Computed values

formula; symmetry; method; G-modulus [GPa]; tensile modulus [GPa]
CoO6P2; #15; r2SCAN+U; 38; 97
Hf7O16Sr2; #148; r²SCAN; 98; 252
Sc2GeI2; R-3m; r2SCAN+D4; 17; 42
Bi2CuFeO6; #146; r2SCAN+U; 57; 148
Ag8Al4Sr; #139; r²SCAN; 32; 86
In3Sc3Zr2; #71; r²SCAN; 45; 113
Sc2SnO5; Amm2; r²SCAN; 66; 175
Al2Y3; #136; r²SCAN; 41; 101
K2MnSe2; #72; r2SCAN+rVV10; 11; 28
Bi5Ca8Pb; #82; r2SCAN+rVV10; 21; 53
Dy6Ni2Ga; Immm; r²SCAN; 25; 66
GeNi2O4; #62; r2SCAN+U; 72; 186
C2HfNb; #166; r²SCAN; 208; 500
TaNbReB4; Imm2; r²SCAN; 184; 460
Hf6NiSb2; #189; r²SCAN; 78; 196
Hf3AlO; Cmcm; r²SCAN; 88; 222
NaZn(OH)3; P42bc; r2SCAN+rVV10; 21; 55
C4Hf3Nb; #166; r²SCAN; 206; 489
HgGeTeO6; P312; r²SCAN; 38; 105
Y2SnSb; Cmcm; r2SCAN+rVV10; 38; 96
BiInTe; P-3m1; r2SCAN+rVV10; 13; 33
IrBi2; P21/c; r2SCAN+rVV10; 58; 147
wolframite-type MoO4Zn; -; r²SCAN; 38; 104
Ba3NiO4; #148; r2SCAN+U; 34; 90
AsCoTa4; #97; r2SCAN+rVV10; 131; 333
Y2In2Se5; P-3m1; r2SCAN+rVV10; 17; 43
GaMnO5Y; #55; r²SCAN; 95; 244
GePrSi; #74; r²SCAN; 21; 58
MgHg4Se5; I-4; r2SCAN+rVV10; 13; 37
2H-AgGaO2; -; r²SCAN; 49; 133
AlCd2CuTe4; #121; r2SCAN+rVV10; 18; 49
Zr4Zn2O; Fd-3m; r²SCAN; 60; 156